compound	symmetry	functional	result
AlNiTi2	I4/mmm, No. 139	r2SCAN	compression modulus 136 GPa
Ga5InPd	P4/mmm, No. 123	r2SCAN	real part of the dielectric constant at a wavelength of 633 nm -38; imaginary permittivity ε″ at 633 nm 23
GdEu2SbO6	I4/m, No. 87	r2SCAN	volume magnetization μ0M 1.71 T
CrCoCuO4	P4122, No. 91	r2SCAN+U	energy above the hull (EAH) 31 meV atom⁻¹; density 5.84 g/cc
InCo3Sc4	P4/mmm, No. 123	r2SCAN	heat of formation -0.4 eV atom⁻¹
ScAl8	I4/mmm	r2SCAN	ε2^inter(0.5 eV) 201; ε2^inter(0.75 eV) 129; ε2^inter(1 eV) 91; ε2^inter(1.25 eV) 66; ε2^inter(1.5 eV) 50; ε2^inter(2 eV) 34
LuHI2	P63/mmc	r2SCAN+rVV10 shifted to the HSE06 gap	RI (long-wavelength limit) 2.34; high-frequency dielectric constant 5.48; optical constant n at 589 nm 2.44; optical birefringence (λ → ∞) 0.026; double refraction for 589 nm light 0.040; constringence 18
Pd6Sr2Ge	C2/m, No. 12	HSE06	calculated Eg 0.0 eV